At the r2SCAN+rVV10 level, the etch step Cl(g) → Cl (on the site's own Si), with the surface's Si-Si and Si-Si (the named bond) parted, and Si-Cl formed (the first reaction of Cl• near the Si-Si back bond of (*Si)2SiCl2; once the site has reacted with 1 Cl2) on (111) surface of silicon with one Cl atop every top-layer Si atom (simulation cell with a 1.15 nm² cross-section parallel to the surface) (remark: an adsorbed atom starts beneath the surface; includes the strain of a crowded layer; its electronic state is in doubt) shows a length of the new Si-Cl bond in the product of 2.04 Å.
At the r2SCAN+rVV10 level, the etch step (*O)2SiCl2 + HCl(g) → (*O)SiCl3 + *OH (HCl breaking the Si-O back bond; once the site has reacted with 1 HCl) on α-cristobalite SiO2(101) with 4.9 single silanols per nm² (1.63 nm² cell) shows a length of the new Si-Cl bond in the product of 2.03 Å and a length of the new O-H bond in the product of 0.97 Å.